Calculated properties

the transition state of the gas-phase abstraction TiCpCl3 + CH3 → TiCpCl2 + CH3Cl, doublet path by ωB97X-D3(BJ) -> Ti-Cl distance (breaking bond) 2.23 Å, Ti-Cl Mayer bond order (breaking bond) 0.99, C-Cl distance (forming bond) 2.35 Å, C-Cl Mayer bond order (forming bond) 0.30